Calculated properties

At the GGA-PBEsol level, Zr₂Y₂S₇ [Fd3̄m, #227] shows a G_Hill of 27.03 GPa, a Hill-averaged Young's modulus of 73.17 GPa, an elastic stiffness coefficient c11 of 136.2 GPa, an elastic stiffness coefficient c12 of 56.59 GPa and an elastic stiffness coefficient c44 of 20.77 GPa.